Computed values

formula  space group  case  functional  result
tetragonal PtPdSi  P4/nmm  -  LAK  mean density of states in a window of roughly ±0.2 eV centred on EF 0.172 states/eV per atom
orthorhombic CeGa  Cmcm  biaxially strained by +1% in the (001) plane  rMS-RPBEl  mean density of states in a window of roughly ±0.2 eV centred on EF 1.898 states/eV per atom; average Fermi velocity 1.040 10⁵ m/s; spin polarisation of the electronic states near the Fermi level 71.12 %; maximum atom-resolved spin moment 0.817 μ_B
orthorhombic MnPt7  Cmmm  biaxially strained by +0.75% in the (001) plane  mBEEF  mean density of states in a window of roughly ±0.2 eV centred on EF 1.023 states/eV per atom; spin polarisation of the electronic states near the Fermi level 12.52 %; maximum atom-resolved spin moment 4.100 μ_B
tetragonal Hf3Mn2Ag  P4/mmm  -  OFR2  mean density of states in a window of roughly ±0.2 eV centred on EF 0.711 states/eV per atom